First-principles data

* Al8Mn5 (R3m, no. 160), As at the Al position (As_Al) (next to 9 Al and 3 Mn), 1 out of 16: PBEsol+DMFT largest lasting moment of a d shell in the paramagnet 0.778 μB, largest instantaneous moment of a d shell 2.105 μB